DFT results

Ga1 In1 O4 Zn1 (R3m), As substituting for O, uncharged defect, 1 unpaired electron, oxygen position with 1 Ga and 3 Zn in the first shell, ordered lattice / HSE06 hybrid DFT / d(As–Zn) for the 2 closest Zn atoms 2.30 Å / As–Zn stretching force constant for the 2 nearest Zn neighbors 7.7 eV/Å² / nearest-neighbor As–Ga distance 2.32 Å / radial force constant of the shortest As–Ga pair 10.6 eV/Å² / interatomic distance r(As–Zn) to the 3rd closest Zn atom 2.39 Å / As–Zn stretching force constant for the 3rd nearest Zn atom 4.7 eV/Å²